With scalar-relativistic r2SCAN, we obtain for an isolated pair of neutral V and Pt atoms (lowest electronic state found, head-on collision, by centre-of-mass energy) (remark: not checked against measurements; r2SCAN's free V atom has a configuration that isn't the lowest in CCSD(T); lacks spin-orbit coupling, which matters here) an internuclear separation at closest approach for E = 1 eV of 1.646 Å, an internuclear separation at closest approach for E = 3 eV of 1.590 Å, an internuclear separation at closest approach for E = 10 eV of 1.467 Å, an internuclear separation at closest approach for E = 30 eV of 1.297 Å and an internuclear separation at closest approach for E = 100 eV of 1.070 Å. Calculations on a Zn atom (bonded to 5 O at 1.89 to 2.18 Å) in In-Ga-Zn oxide (amorphous, 4:1:1 metal atomic ratio) (pristine structure from quench run 3) with LAK on r2SCAN geometries (remark: such values missed their lab check; a learned potential made the glass) yield a ⁶⁷Zn quadrupole coupling C_Q (eQV_zz/h) of -16.2 MHz. With optB88-vdW//rev-vdW-DF2, we obtain for the step in which adsorbed CH2CH and adsorbed O react to give adsorbed CH2C and adsorbed OH on Ru(10-15) (remark: not checked against measurements) a ΔEr (each adsorbed species calculated separately) of -0.30 eV. With HSE06 hybrid DFT, we obtain for magnesium substituting for gallium in IGZO (ZnInGaO4) in R3m (ordered cell, defect charge -1) a separation between the magnesium atom and each of its 3 nearest oxygen atoms of 1.99 Å, a k_stretch(Mg–O) for the 3 nearest O atoms of 4.8 eV/Å², a distance between Mg and its 4th closest O neighbour of 2.03 Å, a k_stretch(Mg–O) for the 4th nearest O of 3.6 eV/Å², a distance between Mg and its 5th closest O neighbour of 2.05 Å and a k_stretch(Mg–O) for the 5th nearest O of 3.0 eV/Å². With PBE0-D3(BJ)/SMD//B3LYP-D4, we obtain for Ge–H bond scission by HF2⁻(aq) in the GeH(GeH3)(OH)-H cluster model of germanium (extra explicit waters: 3, etchant: 1 M, mechanism: associative, path: alternative to the lowest found) (remark: this method missed its lab check; rough, as a constrained structure stands in for a saddle; ωB97M-V's barriers for Ge and SiGe are far above those from measured etch rates) a Gibbs free energy of activation ΔG‡ at 25 °C for the greatest climb from the reactants or any previously reached minimum of 117.3 kJ/mol. Calculations on the reaction Ru(tmm)(CO)3 → Ru(tmm)(CO)2* + CO (Ru(tmm)(CO)3 = tricarbonyl(trimethylenemethane)ruthenium) at a full inhibitor layer of HCOOH (bound by HCOOH + OH* → CHO2* + H2O; 4.1 per nm²), less one molecule per cell, on amorphous SiO2 with 4.1 OH per nm² (1.45 nm² cell) with ωB97M-V//r2SCAN+rVV10 (remark: not checked against measurements; one patch of a glass that a learned potential made; the slab has a lower form) yield a transition-state energy relative to the separated reactants of 1.09 eV, a barrier height measured from the adsorbed state of 1.73 eV, a shift of the transition-state energy by the inhibitor, inhibited less uninhibited surface, each at its best site of 0.25 eV, a ΔE, separated reactants → adsorbed products of 0.77 eV and a reaction energy from the separated reactants to the separated products of 0.96 eV. Calculations on Hf-doped wurtzite AlN with Hf on 6.25% of cation sites and charge-compensating vacancies on 2.08% of cation sites ((0001) film, biaxial strain ε = +1%, one quasi-random cation arrangement in an Al44Hf3N48 cell) with DFT (PBEsol) (remark: not checked against measurements) yield an ε⊥^S (static, E ⊥ c) of 8.93 and a static dielectric tensor component ε33 at fixed strain of 11.07. Calculations on an O atom (bonded to 1 In and 3 Ga; 3.04 Å from the defect) at an O vacancy (charge 0; the missing O was bonded to 1 In and 3 Ga; nearest metals In at 1.8 Å, Ga at 1.9 Å, Ga at 2.3 Å, Ga at 2.3 Å and Ga at 3.2 Å) in non-crystalline In-Ga oxide of metal composition In:Ga = 1:2 with HSE06 on r2SCAN geometries (remark: such values missed their lab check; a learned potential made the glass) yield a ¹⁷O quadrupolar coupling constant C_Q of -1.34 MHz. Calculations on rock-salt zirconium(IV) carbide (at the r2SCAN equilibrium geometry) with HSE06 hybrid DFT yield a mean Fermi velocity vF of 8.06 ×10⁵ m/s. Calculations on the reaction OH* + toluidine → C7H8N* + H2O (toluidine = p-toluidine) on a-HfO2 slab with 6.7 surface OH per nm² (1.19 nm² slab cell, gas phase at 10 Pa) with transition-state theory on ωB97M-V//r2SCAN+rVV10 (remark: r2SCAN+rVV10 missed its lab check on sticking probabilities; one patch of a glass that a learned potential made; with estimated vibrations) yield a lg(r_net / s⁻¹) per site, competing pathways excluded, T = 150 °C of -7.0, a lg(r_net / s⁻¹) per site, competing pathways excluded, T = 250 °C of -2.7, a lg(r_net / s⁻¹) per site, competing pathways excluded, T = 350 °C of -1.5 and a lg(r_net / s⁻¹) per site, competing pathways excluded, T = 450 °C of -1.1. Calculations on the gas-phase dissociative ionization e⁻ + Nb(NtBu)Br2 → Nb(NtBu)Br⁺ + Br + 2 e⁻ with r2SCAN-D4//ωB97X-D3(BJ) (remark: not checked against measurements) yield a 0 K thermochemical limit for the reaction of 11.09 eV. With RPBE + a Boltzmann size-effect model, we obtain for Al5Mo in R-3c (averaged over orientations, single crystal with fully diffuse surfaces) (remark: not checked against measurements; its bulk resistivity comes from a calculation that missed its lab check) a square-wire resistivity at 295 K and 5 nm linewidth of 66.6 μΩ·cm, a square-wire resistivity at 295 K and 10 nm linewidth of 44.2 μΩ·cm, a square-wire resistivity at 295 K and 20 nm linewidth of 32.8 μΩ·cm and a square-wire resistivity at 295 K and 50 nm linewidth of 26.1 μΩ·cm. Calculations on gaseous TeMe(SH) (name: methyl(sulfanyl)tellurium) with ωB97M-V without VV10//ωB97X-D3(BJ) (remark: not checked against measurements) yield a mean static electronic polarisability of 11.5 Å3. Calculations on one CO2 molecule in amorphous silicon oxycarbide with 9% C and no H (modelled as Si42C10O64) (at one cell's lowest site, centred 2.97 Å from the nearest atom of the undisturbed glass, closest contact O to O 2.96 Å, at rest) with r2SCAN+rVV10 (remark: the glass is a bond-switching model; for the intact gas, which may also react with the glass) yield a q_Bader(molecule) of -0.02 e, a maximum bond length in the molecule of 1.171 Å, a largest atomic displacement u_max (glass atoms only) of 0.05 Å and a strain energy of the glass network of 0.01 eV. With LC-ωPBE-D3(BJ)/SMD//B3LYP-D4, we obtain for the formation of H2O and GeH(OH)2(SiH3) from H2O2 and GeH2(OH)(SiH3) in aqueous solution (purely implicit solvation in pure water, undissociated molecules at 1 M) (remark: checked against only a few measurements) a Gibbs free energy of reaction at 25 °C of -375.7 kJ/mol. Calculations on *AlHI → *AlI + *H over Mo(110) with harmonic transition-state theory on optB88-vdW//rev-vdW-DF2 (remark: the same calculation in rev-vdW-DF2 missed its lab check on barriers) yield a log10 of the reverse rate constant in s⁻¹ at 300 °C, per site at unit coverages of 11.1.